DFT results

Task: estimate the HSE06 result for a N-on-Si antisite defect in beta-N$_4$Si$_3$ (spin-polarized, total moment 1 μB at charge state -2 and 0 μB at charge state -3) (remark: such values missed their lab check).
Answer: structural relaxation energy of the q = -2 state from the atomic positions of the q = -3 state 1.99 eV, Huang-Rhys parameter for charge state -2, from the relaxed geometry of charge state -3 35, effective phonon energy at charge -2, -2/-3 configuration coordinate 53 meV, structural relaxation energy of the q = -3 state from the atomic positions of the q = -2 state 1.74 eV, Huang-Rhys parameter for charge state -3, from the relaxed geometry of charge state -2 24 and effective phonon energy at charge -3, -2/-3 configuration coordinate 68 meV

Task: estimate the LAK result for In$_2$IrLi (space group Fm$\bar{3}$m, No. 225) (r2SCAN-relaxed structure).
Answer: ⟨v$_F$⟩ 10.0 ×10⁵ m/s

Task: estimate the HISS result for O_i in a-In-Ga-Zn-O (In:Ga:Zn = 3:1:1) (mean over sites, Fermi level at the conduction band minimum, against ½O$_2$) (remark: a learned potential made the glass; not checked against measurements, and a related check on crystals missed).
Answer: E$_f$ (q = 0) 0.70 eV and E$_f$ (q = -2) -1.33 eV

Task: estimate the r²SCAN + T-matrix and Boltzmann transport result for a substitutional O dopant in C (space group Fd$\bar{3}$m, No. 227) (1 × 10²⁰ cm⁻³ defects in the +1 charge state, 1 unpaired electron each, excluding scattering by free carriers) (remark: this method missed its lab check on dopants that give free carriers; leaves out scattering by the defect's spin or reorientation).
Answer: mean phonon-defect scattering rate at 4 THz (force-constant perturbation only) 0.18 ns⁻¹, mean phonon-defect scattering rate at 6 THz (force-constant perturbation only) 1.0 ns⁻¹, mean phonon-defect scattering rate at 8 THz (force-constant perturbation only) 3.8 ns⁻¹, mean phonon-defect scattering rate at 12 THz (force-constant perturbation only) 33 ns⁻¹, mean phonon-defect scattering rate at 16 THz (force-constant perturbation only) 110 ns⁻¹ and mean phonon-defect scattering rate at 24 THz (force-constant perturbation only) 120 ns⁻¹

Task: estimate the scalar-relativistic MP2 result for the Ge + Ge system (two neutral atoms in free space) (lowest electronic state found, classical scattering, repulsive part of the potential, vs. center-of-mass energy) (remark: not checked against measurements).
Answer: momentum-transfer cross section at 100 eV 3.66 Å² and momentum-transfer cross section at 300 eV 2.34 Å²

Q: What does PBEsol give for an ordered substitutional alloy with Ge occupying 1/2 of the Si sites in Si (space group Fd$\bar{3}$m, No. 227) (neutral SiGe supercell, space group F$\bar{4}$3m)?
A: The average lattice parameter a referred to the host unit cell is 5.541 Å.

Q: What does harmonic transition-state theory on RPBE//rev-vdW-DF2 give for SiH$_2$I$_2$* → SiH$_2$I* + I* on Si-terminated tetragonal MoSi$_2$(112) with 16.9 preadsorbed Si atoms/nm² (simulation cell of 1.24 nm² in the surface plane) (remark: the layer has a lower arrangement that the search missed; the surface itself rearranges; counts from the reactant's rearranged layer)?
A: The reactive sticking coefficient at 300 °C (log10) is -10.3.

Q: What does HSE06 on r²SCAN geometries give for an O atom (bonded to 3 In and 1 Zn; 3.15 Å from the defect) at an O vacancy holding one H (charge +1; as H on metal; the missing O was bonded to 1 In and 3 Zn; nearest metals Zn at 1.8 Å, In at 2.1 Å, Zn at 2.4 Å, Zn at 2.4 Å and In at 3.6 Å) in amorphous In-Ga-Zn-O (In:Ga:Zn = 5:1:6) (remark: such values missed their lab check; a learned potential made the glass)?
A: The nuclear quadrupole coupling constant C_Q of ¹⁷O is 2.58 MHz.

Q: What does r2SCAN give for B on Si's site next to a vacancy of O in α-quartz SiO2 (space group P3221) (charge 0, C1 symmetry, local vibrational mode: the highest of 4, mainly a stretch of O-B)?
A: The fractional contribution of the defect's boron atom to the kinetic energy of the mode is 0.53, the modal KE fraction (O neighbour, 1.36 Å from defect B) is 0.31, the kinetic energy distribution (KED) fraction for the more strongly contributing of 2 O atoms located 1.37 Å from the defect B is 0.04, the kinetic energy distribution (KED) fraction for the more weakly contributing of 2 O atoms located 1.37 Å from the defect B is 0.02 and the angle between the c axis and the displacement of the defect B atom is 44 deg.

Q: What does rev-vdW-DF2 with spin-orbit coupling give for a 7-layer stack of BN in Ab Bc Ca Ab Bc Ca Ab stacking (anion positions in capital letters, lowest atomic plane first) (remark: not checked against measurements)?
A: The valence-band maximum (VBM) at K vs. vacuum above the slab is -5.196 eV, the contribution of layer 1 from the bottom to the valence band maximum is 100 %, the contribution of layer 2 from the bottom to the valence band maximum is 0.00 %, the contribution of layer 3 from the bottom to the valence band maximum is 0.00 %, the contribution of layer 4 from the bottom to the valence band maximum is 0.00 % and the contribution of layer 5 from the bottom to the valence band maximum is 0.00 %.

Task: estimate the RPBE result for H at the Σ7 (321)[-111] symmetric tilt grain boundary in fcc Ir (one solute atom per 0.83 nm²) (remark: the same calculation in r2SCAN missed its lab check).
Answer: segregation energy at the most stable site, relative to an interstitial site in bulk Ir (negative = favorable segregation) -0.68 eV

Q: What does rev-vdW-DF2 give for the reaction CN* → C* + N* on Hf/N-terminated HfN(100) (remark: not checked against measurements; the program warned about an electronic state)?
A: The reaction energy with each species adsorbed separately is 2.49 eV.